First-principles data

Within harmonic transition-state theory on rev-vdW-DF2, the reaction Ir(cyclo[CCH2CH2CHCHCH2CH2CH])* → Ir* + cyclo[CCH2CH2CHCHCH2CH2CH]* on Ir(211) precovered with 3.7 O per nm² (supercell area of 1.09 nm²) (remark: this method missed its lab check on clean surfaces' barriers; no saddle, and the path may rise further) is found to have a log10 of the rate constant of the forward reaction in s⁻¹ at 200 °C of -14.0, a log10 of the rate constant of the forward reaction in s⁻¹ at 300 °C of -9.3, a log10 of the rate constant of the forward reaction in s⁻¹ at 400 °C of -6.1 and a log10 of the reverse rate constant in s⁻¹ at 300 °C, per site at unit coverages of -0.3.

Within harmonic transition-state theory on optB88-vdW//rev-vdW-DF2, the elementary step Rh(hfac)(CO)2* → Rh(hfac)(CO)* + CO* on O-precovered Rh(111) (7.6 O/nm²) (1.57 nm² cell, hfac: hexafluoroacetylacetonate) (remark: the same calculation in rev-vdW-DF2 missed its lab check on clean surfaces' barriers; the layer rearranges into a higher form than its reference, and a lower one may exist; the layer has a lower arrangement that the search missed; the search may have missed a lower arrangement of the layer; may be too fast, as any rise to the separated fragments isn't counted) is found to have a log10 of the rate constant of the forward reaction in s⁻¹ at 200 °C of 7.4, a log10 of the rate constant of the forward reaction in s⁻¹ at 300 °C of 8.4 and a log10 of the rate constant of the forward reaction in s⁻¹ at 400 °C of 9.2.

the reaction Ru(C2H5)Cp(CO)2* + O* → Ru(C2H4)Cp(CO)2* + OH* on Ru(0001) precovered with 7.5 O per nm² (1.59 nm² cell) was studied in harmonic transition-state theory on RPBE//rev-vdW-DF2 (remark: an adsorbed state may be short-lived; may be too fast, as any rise to the separated fragments isn't counted), where its log10 of the forward rate constant in site⁻¹ s⁻¹ at 200 °C and unit coverages equals -8.9, its log10 of the forward rate constant in site⁻¹ s⁻¹ at 300 °C and unit coverages equals -5.0 and its log10 of the forward rate constant in site⁻¹ s⁻¹ at 400 °C and unit coverages equals -2.3.

Within harmonic transition-state theory on rev-vdW-DF2, the reaction HCHO* → CH2* + O* on Mo(110) precovered with 1.7 C6H6 per nm² (1.75 nm² cell) (remark: this method missed its lab check on clean surfaces' barriers) is found to have a log10 of the rate constant of the forward reaction in s⁻¹ at 200 °C of 8.8, a log10 of the rate constant of the forward reaction in s⁻¹ at 300 °C of 9.6, a log10 of the rate constant of the forward reaction in s⁻¹ at 400 °C of 10.2 and a log10 of the reverse rate constant in s⁻¹ at 300 °C, per site at unit coverages of -5.4.